Computed values

| Formula | Space group | System | Theory | Remark | Result |
|---|---|---|---|---|---|
| α-quartz silicon(IV) oxide | - | copper replacing silicon, charge 0, spin 3/2, about C2 symmetry, nucleus: Cu with 4 O at 1.78 to 1.79 Å, part of the defect and with the most spin | DD-PBE0 on HSE06 geometries | - | spin-up minus spin-down electron count in the atom's Voronoi cell 1.209 electrons |
| monoclinic HfO2 | P21/c | F on O's site next to a vacancy of O, charge 0, spin 1/2, on the O site with 4 Hf at a mean 2.20 Å and the O site with 3 Hf at a mean 2.08 Å, about C1 symmetry, nucleus: Hf with 6 O at 2.08 to 2.23 Å, 3.28 Å from the atom with the most spin | DD-PBE0 on HSE06 geometries | - | spin-up minus spin-down electron count in the atom's Voronoi cell 0.144 electrons |
| 4H-carborundum | - | copper replacing silicon, 4H polytype, charge -1, spin 1, on the hexagonal site of Si, about C3v symmetry, nucleus: Si with 4 C at 1.85 to 1.90 Å, 3.06 Å from the atom with the most spin, mean of 6 alike | PBEsol on HSE06 geometries | not fully relaxed | spin-up minus spin-down electron count in the atom's Voronoi cell 0.018 electrons |
| Si (elemental silicon) | - | iron-indium pair (Fe_i–In_Si), charge +1, spin 2, about Cs symmetry, nucleus: In with 4 Si at 2.50 to 2.65 Å and 1 Fe at 2.77 Å, part of the defect, 2.77 Å from the atom with the most spin | PBEsol on HSE06 geometries | another electronic state than HSE06's; not a gapped ground state in this method | spin-up minus spin-down electron count in the atom's Voronoi cell 0.095 electrons |
| beta-trisilicon tetranitride | - | oxygen-carbon pair (O_N–C_Si), charge -2, spin 1/2, on the N site with 3 Si at a mean 1.74 Å, about C1 symmetry, nucleus: Si with 4 N at 1.72 to 1.77 Å, 3.04 Å from the atom with the most spin | r²SCAN on HSE06 geometries | - | spin-up minus spin-down electron count in the atom's Voronoi cell 0.025 electrons |
| GaN (gallium mononitride) | - | vacancy-iron pair (V_N–Fe_Ga), charge +3, spin 5/2, about C3v symmetry, nucleus: Ga with 4 N at 1.91 to 2.00 Å and 1 Fe at 2.71 Å, 2.71 Å from the atom with the most spin, mean of 3 alike | PBEsol on HSE06 geometries | - | spin-up minus spin-down electron count in the atom's Voronoi cell 0.011 electrons |
| alpha-aluminum(III) oxide | R-3c, no. 167 | iron at an interstitial site, charge +1, spin 3/2, about Ci symmetry, nucleus: Fe with 6 O at 2.06 to 2.08 Å and 2 Al at 2.19 Å, part of the defect and with the most spin | hybrid DFT (HSE06) | - | spin-up minus spin-down electron count in the atom's Voronoi cell 2.779 electrons; spin-up minus spin-down s occupation in the atom's PAW sphere 0.007 electrons; local p-channel spin population (PAW-sphere projection) 0.011 electrons; atomic d spin population ρd (PAW sphere) 2.758 electrons |
| HfZrO4 (hafnium zirconate) | Pc, no. 7 | gallium replacing hafnium, polar orthorhombic phase, Hf and Zr in alternate (001) planes, charge -2, spin 1/2, about C1 symmetry, nucleus: O with 2 Zr at 2.06 to 2.16 Å and 1 Hf at 2.09 Å, 2.67 Å from the atom with the most spin | r²SCAN on HSE06 geometries | this charge is never the stable one | spin-up minus spin-down electron count in the atom's Voronoi cell 0.043 electrons |
| zinc-blende GaAs | F-43m | vacancy of Ga next to interstitial H, charge 0, spin 1, about Cs symmetry, nucleus: Ga with 4 As at 2.45 to 2.47 Å, 2.45 Å from the atom with the most spin, mean of 2 alike | DD-PBE0 on HSE06 geometries | the ground state is unsure | spin-up minus spin-down electron count in the atom's Voronoi cell 0.020 electrons |
| zinc blende SiGe | F-43m, no. 216 | vacancy-phosphorus pair (V_Si–P_Ge), an ordered alloy, charge -2, spin 1/2, about Cs symmetry, nucleus: Ge with 4 Si at 2.41 to 2.44 Å, 4.19 Å from the atom with the most spin, mean of 2 alike | PBEsol on HSE06 geometries | - | spin-up minus spin-down electron count in the atom's Voronoi cell 0.025 electrons |
| monoclinic ZrO2 | P21/c | interstitial Zr, charge +1, spin 1/2, about C1 symmetry, nucleus: Zr with 7 O at 2.05 to 2.28 Å, 5.32 Å from the atom with the most spin | PBEsol on HSE06 geometries | - | spin-up minus spin-down electron count in the atom's Voronoi cell 0.007 electrons |
| beta-Ga2O3 | C2/m | C on O's site next to interstitial H, charge 0, spin 1/2, on the O site with 3 Ga at a mean 1.91 Å, about Cs symmetry, nucleus: Ga with 4 O at 1.83 to 1.87 Å, 3.51 Å from the atom with the most spin, mean of 2 alike | hybrid DFT (HSE06) | this charge is never the stable one | spin-up minus spin-down electron count in the atom's Voronoi cell -0.001 electrons; local p-channel spin population (PAW-sphere projection) -0.001 electrons |